GaS (Pnnm), -1% uniaxial strain along [100] / r2SCAN meta-GGA / strain energy 0.100 meV atom⁻¹ / uniaxial tensile stress (negative in compression) -0.134 GPa
MoSSe (Cm), +2.25% biaxial strain in the (100) plane / GFN1-xTB (tight binding) (remark: doubtful: it relaxed to a cell whose proportions differ from the given one's by over 8%) / strain energy 9.891 meV atom⁻¹ / direction-averaged in-plane stress σip (positive for tension) 3.606 GPa
Al2InN3 (Imm2), (001) plane strained biaxially by +1.2% / DFT (PBEsol) / strain energy 2.266 meV atom⁻¹ / direction-averaged in-plane stress σip (positive for tension) 2.579 GPa
Hg2CdMgSe4 (I-42m), -0.8% uniaxial deformation along [100] / DFT (PBEsol) / strain energy 0.128 meV atom⁻¹ / uniaxial tensile stress (negative in compression) -0.180 GPa